Simulation summary

We ran r2SCAN on Y3Mg2Tl intermetallic [#164] and found that its volume is 27.2 Å³ per atom.